First-principles data

Crystal  Space group  Theory  Bulk modulus [GPa]
ordered CsIn$_{0.5}$Al$_{0.5}$F$_{3}$  #225  r²SCAN  42